* α-CaAlF5, In dopant on an Al site, 1 out of 4: PBEsol (remark: doubtful: it includes the strain energy of another functional's geometry) ΔE_sub 4.66 eV
* CsHClF (space group Ima2), S substituting for Cl, 1 in 8: r2SCAN+D4 (remark: doubtful: it includes the strain energy of another functional's geometry) ΔE_sub 3.15 eV
* Sc3InN4 (space group Cmmm), Al substituting for In, 1 in 4: LDA (remark: doubtful: it includes the strain energy of another functional's geometry) ΔE_sub -2.75 eV
* C15 LaRu2, Cu dopant on a Ru site, 1 out of 16: PBE ΔE_sub -0.56 eV
* Ag2PdP2O7 (space group C2/c), F substituting for O (site 2 of 4), 1 in 14: SevenNet-0 (machine-learned potential) ΔE_sub 0.44 eV
* cubic PdCd3 (space group Pm-3m, #221), Co dopant on a Pd site, 1 out of 8: PBEsol ΔE_sub 1.88 eV
* cubic ordered LaSe0.75S0.25 (space group Pm-3m, #221), Cl dopant on a S site, 1 out of 4: PBE ΔE_sub 0.90 eV
* Sn2S3Se (space group P3m1), Ge substituting for Sn (next to 3 S and 3 Se), 1 in 8: PBE+D3(BJ) ΔE_sub 0.73 eV